Simulation summary

crystal; symmetry; theory; result
MnRh; Pm-3m, cubic; DFT-r2SCAN; "G-modulus 64.3 GPa; modulus of elasticity 172 GPa; ν 0.34; density 9.38 g/cm3; K 174 GPa; elastic anisotropy index Aᵁ 2.9"
CuAg2Al6; Immm, orthorhombic; DFT-r2SCAN; "reflectance at 450 nm 66 %; reflectance at 550 nm 42 %; reflectance at 633 nm 34 %; reflectance at 650 nm 36 %"
Ra2Cu3O4Br2; I4/mmm, tetragonal; DFT-HSE06; calculated E_g (direct) 2.87 eV
TiTaC2; R-3m, rhombohedral; DFT-r2SCAN; density of states at the Fermi energy 0.28 per eV per atom